| formula | space group | case | theory | result |
|---|---|---|---|---|
| AsSnTe₃ | P2₁/m | - | TPSS | density of states within about 0.2 eV of the Fermi level 0.431 states/eV per atom |
| manganese(II) carbonate (MnCO₃) | P2/c | spins up-up-down | r²SCAN | theoretical band gap 3.03 eV |
| In₃N₇Sc₄ | I4/mmm | - | HSE | theoretical band gap 1.54 eV |
| Hg₆S₅Te | P31m | - | Stillinger-Weber (force field) | elastic constant C44 19.92 GPa; Poisson's ratio (Hill average) 0.344; longitudinal speed of sound in a polycrystal 3.442 km/s; transverse speed of sound in a polycrystal 1.679 km/s; elastic Debye temperature 188.7 K |